the transition state in the aqueous cleavage of the Ge-H bond of GeH2(SiH3)-H (a cluster model of SiGe) by HF with H3O⁺ (3 further explicit waters, etchant at 1 mol/L, its parts already together, direct path with no adduct; at this point: Ge-F forms, Ge-H breaks and 3 H transfers) was studied in B3LYP-D4/C-PCM, where its Ge–H(leaving group) distance equals 1.776 angstrom, its magnitude of the imaginary wavenumber equals 783 cm-1, its length of the forming Ge–F bond equals 2.167 angstrom and its forming bond–leaving group bond angle equals 177 °. the gas-phase oxidative addition Rh(acac) + GeH4 → RhH(GeH3)(acac) (acac: acetylacetonate) was studied in ωB97X-D3(BJ), where its internuclear distance of the reacting Ge–H bond in the second reactant equals 1.53 angstrom, its Mayer bond index for the Ge-H bond that reacts in the second reactant equals 0.96 and its Hirshfeld partial charge on the Ge atom of the second reactant equals 0.24 e.